Calculated properties

[DFT (r2SCAN)] Cs2LiBiO3 in P21/m, (20-1) surface: specific surface energy = 0.1 J m-2
[r²SCAN+U] Sm7Mn9O28 in Pm (remark: 4f moments left out): net magnetization = 0.6 Bohr magnetons per atom
[an optimally tuned hybrid (PBE-based, with a spin-orbit correction)] TiGeO4 in Cmmm: computed difference between the minimum direct gap and the fundamental gap with the optimally tuned hybrid functional = 0.00 eV
[DFT (r2SCAN)] CaAl2O4 in R3: density ρ = 1.97 g cm⁻³, decomposition energy (negative if stable) = 150 meV/atom, cohesion energy = 6.12 eV atom⁻¹ [observed: CaAl2O4 (phase not stated): density = 2.981 g/cm³ (298 K, monoclinic)]
[HSE06 with spin-orbit coupling where it matters, averaged at 300 K, over all directions] KTaO2 in R3m: HSE06 mean hole effective mass m_h* = 0.61 m0
[HSE06+D3] β-As2Te3: ΔH_f = 0.1 eV atom⁻¹ [observed: As2Te3 (C2/m): formation enthalpy = -9 kcal/mol, or -0.0781 eV/atom (298 K)]
[DFT (r2SCAN)] TiMoRe2 in R3m: incompressibility = 291 GPa
[G0W0@PBEsol] Sc3S4 in C2/m, start: PBEsol: electron lifetime at 2 eV (G0W0 on PBEsol) = 2.1 fs, hot-electron inelastic scattering length at 2 eV by G0W0 starting from PBEsol = 0.4 nm, hole lifetime at 2 eV (G0W0 on PBEsol) = 20.4 fs, hole λ_inel (2 eV, G₀W₀ on PBEsol) = 5.5 nm, hot-electron inelastic scattering length at 5 eV by G0W0 starting from PBEsol = 0.8 nm
[DFT (r2SCAN)] (111) LuMgZn2 surface in Fm-3m: specific surface energy = 1.4 J m-2
[DFT (r2SCAN)] ordered Ga0.5Al0.5S in C2/c: net magnetization = 0.0 Bohr magnetons per atom
[DFT (r2SCAN)] TiTaO4 in Cmmm: G-modulus = 104 GPa, E = 270 GPa
[AMSET without the carriers' screening of phonons (r²SCAN's bands fitted to HSE06's, with spin-orbit coupling)] Y2Sc2Te3Se2S2 in P-1, temperature: 600, bands: hse06, carriers: holes, doping: 19: inverse hole lifetime due to polar phonons in the impurity-free crystal at 600 K = 77.1 per ps, p-type Seebeck coefficient S (10¹⁹ cm⁻³, 600 K, AMSET) = 339 μV K⁻¹
[r²SCAN+U] Ba2Sr4PbFe4O10Cl6 in P4/mmm, (001) surface: specific surface energy = 0.0 J m-2
[DFT (r2SCAN)] TaSiP in P4/nmm: density ρ = 8.81 g cm⁻³, decomposition energy (negative if stable) = 28 meV/atom, cohesion energy = 5.99 eV atom⁻¹, density of states at the Fermi level = 0.23 per eV per atom
[isotropic Eliashberg theory in r²SCAN] MgB2 in I41/amd: isotropic Eliashberg T_c = 0.4 K [observed: MgB2 (phase not stated): superconducting temperature = 39 K (undoped)]
[DFT (r2SCAN)] InGa3Sb4 in I-42m: atomic volume = 30 Å^3/atom
[r²SCAN+U] LiFe2F6 in P42nm: density ρ = 3.82 g cm⁻³, decomposition energy (negative if stable) = -6 meV/atom
[r²SCAN+U] GeMoO4 in Cmmm: computed smallest direct gap = 1.69 eV, computed electronic band gap E_g with SOC included = 1.42 eV
[AMSET without the carriers' screening of phonons (r²SCAN's bands fitted to HSE06's, with spin-orbit coupling)] Cu2ZnIn2S5 in Cm: Fröhlich scattering fraction for holes in the impurity-free crystal at 600 K = 93 %, ratio of the maximum p-type power factor along the best axis to the worst-axis power factor at the same carrier concentration (AMSET, 600 K) = 23.7, peak thermoelectric power factor (PF) for holes along the most favorable axis calculated with AMSET at 600 K = 15.7 μW/(cm K²), electrical conductivity σ computed with AMSET for 10¹⁹ cm⁻³ hole doping at 600 K = 19 S/cm, AMSET-calculated mobility at 600 K for a hole concentration of 10¹⁹ cm⁻³ = 12 cm2/V·s
[DFT (r2SCAN)] ilmenite-type TiSnO3 in R-3: atomic volume = 16 Å^3/atom
[DFT (r2SCAN)] chalcopyrite MgSiAs2 in I-42d, (116) surface: specific surface energy = 0.9 J m-2
[r²SCAN+rVV10] Sb2TeSe2 in P-3m1: ΔH_f = -0.2 eV atom⁻¹
[r²SCAN+rVV10] LaMnTe4 in P4/nmm: net magnetization = 0.0 Bohr magnetons per atom
[DFT (r2SCAN)] (100) HfTiO surface in Cmmm: specific surface energy = 2.0 J m-2
[DFT-PBEsol] Cr2AlB2 MAB phase: net magnetization = 0.0 Bohr magnetons per atom
[r²SCAN+D4] Bi3SbS6 in C2/m: density ρ = 5.83 g cm⁻³
[DFT (r2SCAN)] (01-15) β-TeO3 surface: specific surface energy = 1.6 J m-2
[DFT (r2SCAN)] (22-1) K3WN3 surface in C2/m: specific surface energy = 0.4 J m-2
[DFT-PBEsol] V2B2C in R-3m: density ρ = 5.53 g cm⁻³, decomposition energy (negative if stable) = 84 meV/atom, density of states at the Fermi level = 0.58 per eV per atom
[r²SCAN's bands fitted to HSE06's (with spin-orbit coupling)] CdHfN2 in R-3m, temperature: 600, bands: hse06, carriers: holes, doping: 19: HSE06+SOC band gap of the bands used = 2.76 eV
[hybrid DFT (HSE06)] Zn2CoO3 in Imm2: computed smallest direct gap = 2.13 eV
[r²SCAN+D4] HfTe in P4/nmm, (001) surface: WF = 3.5 eV